Calculated properties

## hexagonal SiC (No. 186), interstitial B at the C core of the basal 30° Shockley partial, 4H polytype, Burgers vector 1/3⟨1-100⟩, line along ⟨11-20⟩, glide plane (0001), core structure: glide set, with its core atoms paired along the line, one defect per 12.3 Å of line
dielectric-dependent r²SCAN hybrid on r²SCAN geometries results
remark: the same calculation in r2SCAN missed its lab check in Si
binding energy to the dislocation in charge state +1 (positive = attractive): 5.40 eV